DFT results

Formula; Space group; System; Theory; Result
Ni4Pd3Pt; I4/mmm, #139; (100) slab, 7.5 Å thick film; r2SCAN meta-GGA; "DOS within ~0.2 eV of EF 0.978 states/eV per atom; spin polarization around the Fermi energy -68.46 %; largest single-site spin moment (m_max) 1.138 Bohr magnetons"
A15 AuV3; -; Co(Au) center, 1-in-8 replacement; HSE06 hybrid DFT; ΔE_sub 0.18 eV